1. Cu2SnSiAs4 (space group #121): HISS volume per atom 21.8 Å3/atom
2. Ba2V2Se2OF2 (space group #139): AM05 (remark: not the ground state) net magnetic moment μ 0.32 μB per atom